Computed values

Within DD-RSH-CAM, a Pt interstitial in Hf1 O4 Zr1 (Cmmm) (remark: a further charge may be stable; a lower state may be missing; the carriers may be the host's own; a charge may not be stable; this method missed its lab check) is found to have a lowest stable charge state of -4 e.